beta-Ga₂O₃, Sn_Ga defect, octahedral Ga site, +1 charge state, free-carrier scattering neglected, defect concentration 1×10²⁰ cm⁻³ / PBEsol (partly with r2SCAN force constants) + T-matrix and Boltzmann transport (remark: the same calculation in r2SCAN missed its lab check on dopants that give free carriers; the defect's scattering is probably a little low; the longest shear waves are probably too slow) / mean phonon-defect scattering rate τ⁻¹ at 1 THz from the force-constant perturbation V_K alone 0.050 ns⁻¹
SiH₃* dissociation to SiH₂* + H* at the (111) surface of copper / optB88-vdW//rev-vdW-DF2 (remark: the same calculation in rev-vdW-DF2 missed its lab check) / activation energy from the adsorbed reactant 0.48 eV
bare W(110), reaction [C8H17O3P]H* + HfCp(NMe2)3 → [C8H17O3P]Hf(C5H5)(NMe2)2* + HNMe2 (HfCp(NMe2)3 = (cyclopentadienyl)tris(dimethylamido)hafnium) at a full inhibitor layer of octylphosphonic acid (bound by OctPO3H2 → PC8H18O3* + ½ H2; 5.4 per nm²), less one molecule per cell,, 1.48 nm² cell, gas at 10 Pa / transition-state theory on rev-vdW-DF2//r2SCAN+rVV10 (remark: not checked against measurements; from a constrained structure, not a true saddle; the final products' energy is unknown; the reference layer relaxed to a lower form; with estimated vibrations) / log10 of the net turnover frequency in s⁻¹ at 150 °C, neglecting competing reactions -91.3 / log10 of the net turnover frequency in s⁻¹ at 250 °C, neglecting competing reactions -75.2 / log10 of the net turnover frequency in s⁻¹ at 350 °C, neglecting competing reactions -64.3
t-ZrO₂, Se_O defect / r2SCAN (remark: this charge state isn't settled) / Se–Zr nearest-neighbour bond length for charge -2 2.41 Å / magnitude of the Se displacement from its lattice site for defect charge -2 0.38 Å / Se–Zr nearest-neighbour bond length for charge -4 2.51 Å / magnitude of the Se displacement from its lattice site for defect charge -4 0.42 Å
gas-phase reaction Sc2Cl6 → 2 ScCl3 / r2SCAN+rVV10//PBE0-D3(BJ) (remark: not checked against measurements) / dissociation enthalpy ΔH_diss at 298 K 201.0 kJ/mol
AlN, Niᵢ defect, isotropic average, defect density 1e20 cm-3, +2 charge state, 2 unpaired spins, electron-phonon scattering not included / r2SCAN + T-matrix and Boltzmann transport (remark: this method missed its lab check on dopants that give free carriers; the defect's scattering is probably a little low; leaves out scattering by the defect's spin or reorientation) / κ_L (300 K, massless defect, IFC perturbation only) 221 W m-1 K-1
gaseous Cl2O⁺, doublet, cation of: dichlorine monoxide / ωB97X-D3(BJ) / harmonic frequency 1 of 3 (lowest to highest) 338 cm-1 / harmonic frequency 2 of 3 (lowest to highest) 720 cm-1 / harmonic frequency 3 of 3 (lowest to highest) 755 cm-1
F/H-terminated GaN(101̄0) (one F per surface Ga, one H per surface N), etch step *NH + HCl(g) → Cl (on 1 Ga) + *NH-H (HCl splitting its H-Cl bond), cell area 0.99 nm² / r2SCAN+rVV10 / N–H distance of the newly created bond at the product geometry 1.03 Å
one Mo atom on free-standing pristine monolayer h-BN, at 2% biaxial tension / RPBE on r2SCAN+rVV10 geometries (remark: not checked against measurements; assumes that the spin changes freely) / out-of-plane migration barrier through the layer from the landing site 5.06 eV
theta-phase CuAl₂, (112)[11̄0] symmetric tilt GB, Ti on Cu site, 1 solute atom per 0.83 nm² / RPBE (remark: not checked against measurements; the fracture surfaces are metastable) / Rice-Wang embrittlement energy per solute atom, signed negative for embrittlers and positive for cohesion enhancers, solute not redistributed after cleavage 0.64 eV
gaseous Al2(dmae)2Cl4 in the saturated vapor over solid Al2(dmae)2Cl4, molecular crystal, space group P21/c, Z = 2 in the primitive cell, hypothetical structure based on the Ga analogue / r2SCAN-D4//rev-vdW-DF2 (remark: the same calculation in rev-vdW-DF2 missed its lab check on differences between like compounds; melting and decomposition are ignored; this method overstates metal-organics' vapor pressures, on average over tenfold) / gas-phase mole fraction at the 1 Torr saturation temperature 1
the reaction TiI4(g) + 3/2 [AlI3]2(g) + 13/2 H2(g) → Al3Ti(s) + 13 HI(g) / ωB97M(2) with measured sublimation enthalpies and rev-vdW-DF2's formation energy of the solid (remark: the same calculation in ωB97M-V missed its lab check) / reaction enthalpy ΔH at T = 298 K 12.79 eV
a free-standing (111) film of 5 cation layers cut from polar orthorhombic (Pca21) Hf0.5Zr0.5O2, polar axis c, Hf and Zr in alternate planes, with 2 H2O taken up on each face per 45 Å² cell / PBEsol on r2SCAN+rVV10 geometries (remark: the same calculation in r2SCAN+rVV10 missed its lab check; includes the effect of the field from its faces' net charge) / adsorption energy per H₂O relative to the bare film (negative if favorable) -1.390 eV
charge-compensated Fe-doped tetragonal ZrO₂ (P42/nmc) with Fe on 18.8% of cation sites and vacancies on 4.69% of O sites, fully relaxed, single Zr₂₆Fe₆O₆₁ SQS / HSE06 on r2SCAN+rVV10 geometries (remark: the same calculation in r2SCAN+rVV10 missed its lab check; the tetragonal cell is distorted, and is tetragonal only on average; an electronic state is unsure) / energy difference from the polar Pca2_1 phase, E − E(Pca2_1) -28.3 meV per formula unit
MoO₂Cl₂* + SiI₃* → MoO₂Cl* + SiClI₃* step on the (112) surface of tetragonal MoSi₂ with Si termination / harmonic transition-state theory on r2SCAN+rVV10//rev-vdW-DF2 (remark: the same calculation in rev-vdW-DF2 missed its lab check on barriers; close to its periodic image, so may depend on the cell's size; only an estimate, as no saddle converged) / common logarithm of the rate constant of the forward reaction in s⁻¹ per site, at 200 °C and unit coverages -0.1 / common logarithm of the rate constant of the forward reaction in s⁻¹ per site, at 300 °C and unit coverages 2.1 / common logarithm of the rate constant of the forward reaction in s⁻¹ per site, at 400 °C and unit coverages 3.6
amorphous InGaZnO₄ generated with a cooling rate of 3 K/ps, Ga atom (bonded to 4 O; 1.95 Å from the defect) at an O vacancy holding one H (charge +1; as H on metal; the missing O was bonded to 2 Ga and 1 Zn; nearest metals Ga at 1.8 Å, Ga at 2.0 Å, Zn at 2.7 Å, Zn at 2.9 Å and Zn at 3.2 Å) / r2SCAN (remark: not checked against measurements; a learned potential made the glass; without the cell's charged background, about 0.2 eV higher per unit of positive charge; with the core hole its sign may differ) / initial-state ΔBE(Ga 1s) vs. the Ga mean in the defect-free film 0.28 eV / initial-state Ga 1s core-level binding energy shift relative to the same atom in the defect-free structure 0.11 eV